Simulation summary

| Formula | Symmetry | Case | Method | Softest optical mode frequency at q = 0 (negative if unstable) [1/cm] |
|---|---|---|---|---|
| TiZn$_{2}$Si | P4/mmm | -2% (001) biaxial strain | r2SCAN | 157.8 |
| ordered PtS$_{1.5}$Te$_{0.5}$ | P3m1 | +1.5% (0001) biaxial strain | HSE06+D3(BJ) | 52.18 |
| AgPtSb | F$\bar{4}$3m | - | PET-MAD-S 1.6 (machine-learned potential) | 125.0 |
| Nb$_{8}$Ag | I4/mmm | - | PET-OMat-S (machine-learned potential) | 98.82 |